Calculated properties

LaYTa2O8 (space group C2), +2% biaxial strain in the (001) plane by DFT-r2SCAN -> harmonic average of the effective mass of holes over crystal directions 1.841 m_0, strain-induced change in total energy 5.697 meV/atom, average in-plane stress (σ$_{xx}$ + σ$_{yy}$)/2 (tensile > 0) 3.482 GPa
Pb2SSe (space group P4mm) by rev-vdW-DF2 (remark: doubtful: the gap is so narrow that the bands may be inverted) -> harmonic average of the effective mass of holes over crystal directions 0.137 m_0
C$_8$H$_{32}$N$_4$O$_{16}$P$_4$ (space group No. 82), P = 1 GPa by optB86b-vdW (remark: doubtful) -> harmonic average of the effective mass of holes over crystal directions 8.234 m_0
Na$_2$Zn$_2$AsP (space group No. 115) by DFT-PBEsol (remark: doubtful: the gap is so narrow that the bands may be inverted) -> harmonic average of the effective mass of holes over crystal directions 0.064 m_0
MgGeO3 (space group P21/m), +3% uniaxial strain along [010] by r2SCAN+D3(BJ) (remark: doubtful) -> harmonic average of the effective mass of holes over crystal directions 3.500 m_0
C23H6F10O2S2 (space group P-1), at 2 GPa by DFT (LDA) (remark: doubtful) -> harmonic average of the effective mass of holes over crystal directions 2.243 m_0
CuGa$_2$PS$_2$ (space group No. 119), uniaxial ε_[001] = +4.5%, ε$_⊥$ = 0 by DFT-r2SCAN -> harmonic average of the effective mass of holes over crystal directions 0.388 m_0, strain-induced change in total energy 14.05 meV/atom, stress along the uniaxial loading direction (positive for tension) 5.081 GPa
Ge$_2$PbCl$_7$F (space group No. 8), lattice fixed to that of Ge$_2$SnCl$_7$F by rev-vdW-DF2 -> harmonic average of the effective mass of holes over crystal directions 1.368 m_0